Calculated properties

crystal; symmetry; case; experiment; functional; result
2H-GaP; -; point defect Sn_P, 1 in 18; -; PBEsol; "a-axis length 3.847 Å; unit-cell parameter c 6.388 Å; mean dopant-site bond length (CN = 4) 2.542 Å; volume change per atom 1.988 %"
NiAl2 intermetallic; I4/mmm; point defect Ga_Al, 1 in 18; -; PBEsol; "a-axis length 3.132 Å; unit-cell parameter c 8.033 Å; mean dopant-site bond length (CN = 10) 2.622 Å; volume change per atom 0.068 %"
tantalum iridium silicide TaIrSi; Pnma; point defect Pt_Ir, 1 in 8; -; PBEsol; "a-axis length 6.377 Å; length of lattice vector b 3.774 Å; unit-cell parameter c 7.281 Å; mean dopant-site bond length (CN = 4) 2.437 Å; volume change per atom 0.243 %"
Ga2NAs; R3m; -; -; PBEsol; "a-axis length 3.576 Å; unit-cell parameter c 18.06 Å"
Mn2Co21B6; Fm-3m; -; -; PBE; a-axis length 10.41 Å
MgMnMo2N4; P-3m1; -; -; PBEsol; "a-axis length 2.856 Å; unit-cell parameter c 10.60 Å"
CsRb3I2Br2; I4/mmm; -; -; PBE; "a-axis length 7.427 Å; unit-cell parameter c 14.66 Å; density ρ 3.299 g cm⁻³; ⟨d_NN⟩ 3.633 Å; average bond length from Rb to its 6 closest atoms 3.687 Å"
chalcopyrite CdGeP2; -; -; a = 5.738, c = 10.765 Å (chalcopyrite, single crystal, X-ray diffraction); r2SCAN; "a-axis length 5.765 Å; unit-cell parameter c 10.82 Å"
TiVS2Se2; P3m1; point defect Cl_S (next to 3 Ti), 12.5% Cl; -; PBE+D3(BJ); "a-axis length 3.293 Å; unit-cell parameter c 12.09 Å; mean dopant-site bond length (CN = 3) 2.500 Å; volume change per atom 0.438 %"
SnSi5C6; P3m1; point defect Al_Si (site 2 of 5), 1 in 20; -; PBEsol; "a-axis length 3.165 Å; unit-cell parameter c 15.66 Å; mean dopant-site bond length (CN = 4) 2.000 Å; volume change per atom 0.514 %"
SnGe2Te3; Cm; -; -; PBE; "a-axis length 7.771 Å; length of lattice vector b 4.310 Å; unit-cell parameter c 10.65 Å; density ρ 6.024 g cm⁻³; ⟨d_NN⟩ 2.885 Å; β (conventional cell) 91.47 deg"
strontium copper phosphide SrCuP; P6_3/mmc; point defect Te_P, 1 in 8; -; r2SCAN; "a-axis length 4.129 Å; unit-cell parameter c 8.697 Å; mean dopant-site bond length (CN = 3) 2.625 Å; volume change per atom 3.430 %"
Pt2Si3C3Sn2; P3m1; N substituting for C (next to 1 Si), 1 in 12; -; PBEsol; "a-axis length 3.200 Å; unit-cell parameter c 16.53 Å; mean distance between the dopant and the closest atom 1.772 Å; volume change per atom -0.339 %"
indium molybdenum oxide In2MoO6; P-31m; -; -; PBEsol; "a-axis length 5.254 Å; unit-cell parameter c 4.420 Å"
Cd4SSe2Te; Pm; under -1% of biaxial strain in the (001) plane (on the ordered crystal's own axes); -; PBEsol; "a-axis length 7.002 Å; length of lattice vector b 4.288 Å; unit-cell parameter c 7.586 Å"
C15 YIr2; -; point defect Sc_Y, 1 in 8; -; r2SCAN; "a-axis length 7.528 Å; mean dopant-site bond length (CN = 16) 3.127 Å; volume change per atom -0.818 %"